Simulation summary

With LAK on r2SCAN geometries, we obtain for the O atom (of those within 4 Å) whose 1s level changes most at an O vacancy holding two H (charge 0) in a-InZnO (In:Zn = 1:1) (remark: such values missed their lab check; a learned potential made the glass; some sites aren't minima in HSE06; some sites include a lasting rearrangement of the glass) a 7-site mean of the magnitude of C_Q = eQV_zz/h for O-17 of 2.46 MHz, a lowest absolute value of C_Q(¹⁷O) across 7 sites of 1.35 MHz, an upper end of the range of ¹⁷O C_Q magnitudes across 7 sites of 4.78 MHz and a standard deviation (1σ) of the magnitude of the ¹⁷O quadrupolar coupling constant C_Q over 7 sites of 1.24 MHz.
Calculations on the O atom (of those within 4 Å) whose 1s level changes most at interstitial H (charge -1) in amorphous In-Ga oxide (In:Ga = 3:1) with r2SCAN (remark: such values missed their lab check; a learned potential made the glass; some sites may ionize in a larger cell; some sites aren't minima in HSE06; some sites include a lasting rearrangement of the glass; most sites probably have a lower form) yield a mean abs(C_Q) of ¹⁷O bonded to 3 In and 1 Ga (3 sites) of 2.99 MHz, a ¹⁷O NQCC magnitude abs(C_Q), averaged over the 8 sites where it is bonded to 4 In of 2.59 MHz and a mean abs(C_Q) of ¹⁷O bonded to 1 In and 2 Ga (3 sites) of 5.65 MHz.
Calculations on the O atom (of those within 4 Å) whose 1s level changes most at an O vacancy (charge +2) in low-density a-InGaZnO<sub>4</sub> (ρ = 4.75 g/cm³) with r2SCAN (remark: such values missed their lab check; a learned potential made the glass; some sites aren't minima in HSE06; some sites include a lasting rearrangement of the glass) yield a 36-site mean of the magnitude of C_Q = eQV_zz/h for O-17 of 4.47 MHz, a lowest absolute value of C_Q(¹⁷O) across 36 sites of 1.59 MHz, an upper end of the range of ¹⁷O C_Q magnitudes across 36 sites of 6.73 MHz, a standard deviation (1σ) of the magnitude of the ¹⁷O quadrupolar coupling constant C_Q over 36 sites of 1.56 MHz and a mean abs(C_Q) of ¹⁷O bonded to 2 In and 1 Ga (5 sites) of 5.30 MHz.
With LAK on r2SCAN geometries, we obtain for a hydroxyl's O at interstitial H (charge -1; with two electrons trapped on metals) in a-InGaZnO (In:Ga:Zn = 2:3:1) (remark: such values missed their lab check; a learned potential made the glass; some sites may ionize in a larger cell; some sites aren't minima in HSE06; some sites include a lasting rearrangement of the glass; most sites are probably less stable than at charge +1) a mean abs(C_Q) of ¹⁷O bonded to 2 In and 1 Zn (4 sites) of 4.94 MHz, a ¹⁷O NQCC magnitude abs(C_Q), averaged over the 3 sites where it is bonded to 3 In of 5.49 MHz, a mean abs(C_Q) of ¹⁷O bonded to 1 In and 1 Ga (7 sites) of 6.00 MHz and a mean abs(C_Q) of ¹⁷O bonded to 1 In and 1 Zn (3 sites) of 5.78 MHz.